crystal & space group & case & method & remark & result \\
\hline
Pb2Cd2S3Te & P4mm & - & LDA & doubtful: it includes the strain energy of another functional's geometry & formation energy -0.40 eV per atom \\
In7NAs3Bi3 & R3m & - & HSE06 & - & calculated band gap 0.00 eV \\
Zr$_{4}$Se$_{3}$Te$_{5}$ & Cm & - & rev-vdW-DF2 & - & volume 28.8 Å³ per atom \\
PtSnS$_{4}$ & P$\bar{4}$m2 & under uniaxial strain of +2% in the [001] direction & r2SCAN & - & volume 22.3 Å³ per atom \\